First-principles data

At the rigid-ion Morse (force field) level, ordered Sn<sub>0.5</sub>Si<sub>0.5</sub>O<sub>2</sub> (Cc, monoclinic) (strained +4.5% in shear between [001] and [010]) (remark: doubtful: it relaxed to a cell whose proportions differ from the given one's by over 8%) shows an energy relative to the unstrained cell of -0.612 meV/atom and a shear stress of -0.176 GPa.
According to CAM-B3LYP, Cd2Mn2SSe3 (P1) (+1.2% uniaxial strain along [001]) has a net moment of 0.00 μB per atom.
At the optB88-vdW level, B2 WMo (Pm-3m) (-1% biaxial strain in the (001) plane) shows a lowest optical phonon at the zone centre (negative if imaginary) of 176.8 cm⁻¹.
At the r²SCAN level, RaSnCl<sub>6</sub> (R-3, rhombohedral) shows a volume of 27.2 Å³ per atom.
At the LDA+U level, TmMn<sub>2</sub>Sn<sub>2</sub> (I4/mmm, tetragonal) shows a net moment of 1.10 μB per atom.
According to r²SCAN, BaCaSnBiO6 (F-43m) (at 12 GPa) has a density of states within about 0.2 eV of the Fermi level of 0.102 states/eV per atom.
At the MACE-MPA-0 (machine-learned potential) level, Fe<sub>3</sub>RhPt<sub>2</sub> (P3m1, trigonal) shows a volume of 13.8 Å³ per atom.
At the GGA-PBEsol level, UPdSb2 (P4/nmm) (+3% biaxial strain in the (001) plane, other dimensions held) shows a mean distance to the nearest neighbour of 2.963 Å, a shortest distance from Sb to its first shell of neighbours of 2.768 Å and a longest distance from Sb to its first shell of neighbours of 3.292 Å.